DFT results

Crystal & Case & Theory & Remark & Result \\
\hline
interstitial C at the Σ9 (221)[1-10] symmetric tilt grain boundary in CsCl-type NiAl & most stable site, one solute atom per 0.74 nm² & r²SCAN & - & closest C-Ni separation at the solute atom 1.91 Å; closest C-Al separation at the solute atom 1.99 Å; QTAIM charge of the C solute -2.35 e; Voronoi volume V$_{V}$ of solute C 9.1 Å^3 \\
lone Co adatom on Mo(110) with Co substituting for one in four surface-layer atoms & - & transition-state theory on PBEsol & not checked against measurements; the added element's arrangement is assumed & single-path hopping rate in the most favourable direction at 25 °C 0.12 s⁻¹; single-path hopping rate in the most favourable direction at 100 °C 60 s⁻¹; single-path hopping rate in the most favourable direction at 250 °C 73000 s⁻¹; single-path hopping rate in the most favourable direction at 400 °C 3.7e+06 s⁻¹ \\